Compound; System; Method; Remark; Thermochemical threshold at 0 K [eV]
reaction CoCl(NH2)(g) + e⁻ → CoCl⁻(g) + NH2(g); -; r2SCAN-D4//ωB97X-D3(BJ); "not checked against measurements; an electronic state is unsure"; 1.84
gas-phase dissociative ionization e⁻ + MnCpF → MnF⁺ + Cp + 2 e⁻; -; PBE0-D3(BJ)//ωB97X-D3(BJ); not checked against measurements; 11.24
gas-phase dissociative ionization e⁻ + c-C4F8O → C4F7O⁺ (SMILES F[C]1OC(F)(F)C(F)(F)C1(F)F) + F + 2 e⁻; parent molecule: octafluorotetrahydrofuran; ωB97M-V//ωB97X-D3(BJ); -; 13.41
the gas-phase dissociative ionization e⁻ + SiH2(CF3) → SiH2⁺ + CF3 + 2 e⁻; -; ωB97M-V//ωB97X-D3(BJ); not checked against measurements; 11.61